DFT results

compound, space group, case, theory, remark, result
4H-silicon carbide, -, "Mg_Si–V_C center, on the hexagonal site of Si and the quasi-cubic site of C, net spin 1 μB at charge +1 and 0 μB at charge 0", HSE06, such energies were too low in their lab check, "E_em for electron capture at q = +1 (vertical, if radiative) 2.38 eV; vertical optical transition energy for electron ionization at q = 0 3.13 eV; Franck-Condon photoionization energy for hole release from charge +1 0.76 eV"
gaseous bis(trimethylsilyl)selenium (Se(SiMe3)2), -, "C atom (bonded to 3 H and Si; one of 6 alike), isolated molecule", PBEsol ΔSCF on r2SCAN+rVV10 geometries, "its lab check passed, but lacked some of these elements", "C 1s BE (vs. E_vac, one-point calibration to experiment) 289.78 eV; C 1s chemical shift referenced to the carbon atom bonded to 4 H in the free CH₄ molecule -1.06 eV"
an extra Cu atom in amorphous GeS2, -, "charge +1, mean over cells", DD-PBE0 on r2SCAN geometries, not checked against measurements; a learned potential made the glass; the guest binds to a flaw of the glass in some cells, "migration energy barrier to a distance of 10 Å, referenced to the lowest site 0.74 eV"
neutral Be atom interacting with a neutral As atom in vacuum, -, "lowest electronic state found, relative to the separate atoms", scalar-relativistic PBE0, not checked against measurements, E_int at R = 0.1 Å 9244.3 eV; E_int at R = 0.125 Å 6417.0 eV; E_int at R = 0.15 Å 4645.0 eV; E_int at R = 0.2 Å 2640.8 eV; E_int at R = 0.25 Å 1638.4 eV; E_int at R = 0.3 Å 1094.0 eV
Al(CH3CH(CH2)CH3)(acac) adsorbed on Al/Ni-terminated NiAl(110), -, acac: acetylacetonate, RPBE//rev-vdW-DF2, the same calculation in rev-vdW-DF2 missed its lab check, "formation energy referenced to solid Al and gas-phase CH₄, H₂O and H₂ 7.60 eV"
gas-phase dissociation B(CH2SiMe3)Cl2 → B(CH2SiMe3)Cl + Cl, -, -, ωB97M-V//ωB97X-D3(BJ), not checked against measurements, bond dissociation energy at 0 K 5.31 eV
amorphous SiO₂ surface with an OH density of 4.1 nm⁻², -, "reaction O-SiH2(NHtBu)* + H2O → O-SiH2(OH)* + tBuNH2 (co-reactant's ligand exchange; following O-H* + SiH2(NHtBu)2 → O-SiH2(NHtBu)* + tBuNH2; the grafted Si is bonded to one O of the surface), 1.45 nm² cell", transition-state theory on ωB97M-V//r2SCAN+rVV10, r2SCAN+rVV10 missed its lab check on barriers; a higher saddle may lie on the way; one patch of a glass that a learned potential made, "base-10 logarithm of the per-site rate (s⁻¹, per free site) of barrier crossing from the gas at 1 Torr and 100 °C 4.7; base-10 logarithm of the per-site rate (s⁻¹, per free site) of barrier crossing from the gas at 1 Torr and 200 °C 4.3; base-10 logarithm of the per-site rate (s⁻¹, per free site) of barrier crossing from the gas at 1 Torr and 300 °C 4.0; base-10 logarithm of the per-site rate (s⁻¹, per free site) of barrier crossing from the gas at 1 Torr and 400 °C 3.9; log10 k (s⁻¹) for barrier crossing from the adsorbed state, 100 °C 10.4; log10 k (s⁻¹) for barrier crossing from the adsorbed state, 200 °C 10.9"
hexagonal tantalum disilicide (TaSi₂), #180, "vacancy-mediated Pt diffusion, on Ta's site, paired with a vacancy of Ta", r2SCAN, -, platinum Bader net charge in the minimum-energy state -1.18 e; local magnetic moment on Pt in the most stable configuration 0.0 Bohr magnetons; relaxation volume in the lowest-energy state -5.7 Å3; shortest Pt-Si distance in the lowest-energy state 2.52 Å; shortest Pt-Ta distance in the lowest-energy state 3.21 Å
electron-impact cracking of SiFClBrI gas to SiFClBr⁺ + I + 2e⁻, -, -, ωB97M-V//ωB97X-D3(BJ), not checked against measurements, thermochemical threshold at 0 K 11.07 eV
cubic gallium phosphide (GaP), #216, "(111) ISF, with 10×10²⁰ free holes per cm³", LDA on r2SCAN geometries, not checked against measurements, fault energy per unit area 38.2 mJ/m²
"beryllium- and silicon-codoped wurtzite GaN, with 25% and 25% of cation sites occupied, respectively", -, "stress-free, one quasi-random Ga24Be12Si12N48 cell, single domain", HSE06, the same calculation in r2SCAN+rVV10 missed its lab check, "piezoelectric modulus d33 1.6 pm/V; piezoelectric modulus d31 -0.7 pm/V; piezoelectric modulus d15 -1.2 pm/V; effective thin-film piezoelectric constant d33,f, clamped in plane, along c 1.25 pm/V"
low-density amorphous InGaZnO₄ (5.24 g/cm³), -, "O atom (bonded to 2 In, 1 Ga and 1 Zn; 2.84 Å from the defect) at an O vacancy (charge 0; the missing O was bonded to 2 Ga and 1 Zn; nearest metals Zn at 1.5 Å, Ga at 1.5 Å, Ga at 2.6 Å, In at 3.3 Å and In at 3.8 Å)", r2SCAN, not checked against measurements; a learned potential made the glass; includes a lasting rearrangement of the glass; with the core hole its sign may differ, "initial-state ΔBE(O 1s) vs. the O mean in the defect-free film 0.25 eV; initial-state contribution to the O 1s binding energy shift, referenced to the same atom with no defect present -0.34 eV"